Computed values

Q: What does HISS give for nitrogen on the oxygen site with added hydrogen near the interface of a-HfO2 on a-InGaZn4O7 (0.5 Å into the amorphous InGaZn4O7 from interface 1) (remark: one site in one model; the passivant doesn't stay bonded at the defect; a nearby site is lower; a lower state of another sort isn't counted; includes a wider rearrangement of the stack; its depth differs with its charge; the same calculation in HSE06 missed its lab check)?
A: The (+6/+4) charge transition level above the VBM of amorphous InGaZn4O7 is 1.88 eV.